Within HSE06, an In dopant on a Ti site in calcium fluorotitanate (R-3) (1 of 4 replaced) is found to have a calculated max. energy gap near EF of 6.353 eV, a calculated energy gap between occupied and unoccupied states of 0.611 eV and a largest local spin magnetic moment μ_spin of 0.151 μB.
A Ta dopant on a Ga site in gallium(III) antimonide (12.5% Ta doping) was studied in HSE06 (remark: doubtful: the cell isn't fully relaxed), where its calculated max. energy gap near EF equals 0.301 eV, its calculated energy gap between occupied and unoccupied states equals 0.301 eV, its total spin moment ms of the cell equals 2 μB and its largest local spin magnetic moment μ_spin equals 1.271 μB. Experimentally, undoped GaSb (sphalerite, F-43m) has a band gap of 0.72 eV.
CaF4Mg (C2/c) was studied in SCAN+rVV10, where its calculated max. energy gap near EF equals 7.714 eV and its calculated energy gap between occupied and unoccupied states equals 7.714 eV.
A neutral Ge-on-Sn antisite (next to 2 Ge and 2 Si) in Ge4SiSn (Cm) (36-atom host supercell) was studied in r2SCANh (remark: doubtful), where its calculated max. energy gap near EF equals 0.614 eV and its calculated energy gap between occupied and unoccupied states equals 0.614 eV.
Within TASK, Ga substituting for In (site 3 of 5) in In5Al2P7 (P1) (1 in 10) is found to have a calculated max. energy gap near EF of 2.522 eV and a calculated energy gap between occupied and unoccupied states of 2.522 eV.
Sr4Bi2O (P21/m) was studied in DD-PBE0, where its calculated max. energy gap near EF equals 0.535 eV and its calculated energy gap between occupied and unoccupied states equals 0.535 eV.
A Ca dopant on a Zn site in wurtzite zinc monosulfide (1 of 18 replaced) was studied in r2SCAN, where its calculated max. energy gap near EF equals 2.741 eV and its calculated energy gap between occupied and unoccupied states equals 2.741 eV. When undoped ZnS (2H, P63mc) is measured, the band gap is 3.91 eV (2 K, gap at Gamma).
gamma-YPS was studied in HSE06, where its calculated max. energy gap near EF equals 6.739 eV and its calculated energy gap between occupied and unoccupied states equals 6.739 eV.